Computed values

Task: estimate the DD-RSH-CAM result for interstitial Fe in rutile MgF2 [P42/mnm].
Answer: nearest-neighbour Fe–F distance, charge state +3 1.86 angstrom and nearest-neighbour Fe–F distance, charge state +1 2.01 angstrom